compound  method  remark  reaction energy (each species adsorbed separately) [eV]
surface dissociation step C₂H₄(ad) → 2 CH₂(ad) on HfN(100), Hf/N termination  r²SCAN+rVV10//rev-vdW-DF2  not checked against measurements  0.55
the reaction Sc(cyclo[CCHCHCHCH])(Cp)* → Sc(Cp)* + cyclo[CCHCHCHCH]* on Sc/Si-terminated ScSi(010) (axes c < a < b)  rev-vdW-DF2  this method puts whole depositions too far uphill  1.59